[DFT (LDA)] monoclinic ordered RuAs₁.₅P₀.₅ (space group Pm): hole mass (harmonic mean over directions) = 0.262 m_e
[PBEsol+U] tetragonal Cl₅NbRb₂Se (space group I4mm) (remark: doubtful): hole mass (harmonic mean over directions) = 1.526 m_e